Simulation summary

[HSE06] BN (space group No. 216), bismuth incorporated on the boron sublattice (BiB), using elemental reference phases for the atomic chemical potentials (remark: not converged with the cell's size; not checked against measurements): formation energy with Fermi level in mid gap = 17.20 eV, most stable charge with Fermi level in mid gap = 1 e, formation energy with Fermi level at valence band top (charge +1) = 14.30 eV, formation energy with Fermi level at valence band top (charge 0) = 18.26 eV
[r²SCAN+rVV10 with HSE06 band edges] ordered AlSb0.75As0.25 (space group No. 215), boron incorporated on the arsenic sublattice (BAs), chemically ordered alloy, elemental reservoirs (Δμi = 0 for all species) (remark: not checked against measurements): formation energy with Fermi level in mid gap = 3.08 eV, most stable charge with Fermi level in mid gap = -2 e